| compound | functional | work of separation [J/m²] | shortest distance across [Å] | interface dipole [eV] |
|---|---|---|---|---|
| Fm-3m YN(100) on F-43m ZnSe(100) | r2SCAN+rVV10 | 1.12 | 1.96 | -1.57 |
| Fm-3m K2PtCl6(110) on F-43m InSb(110) | r2SCAN+rVV10 | 0.229 | 2.77 | 0.498 |
| P42/nmc ZrO2(100) on I4/mmm KAgO(110) | r2SCAN+rVV10 | 1.37 | 2.16 | 2.59 |
| GaAs (110) on top of LaOF (100) | r2SCAN+rVV10 | 1.33 | 1.92 | 2.62 |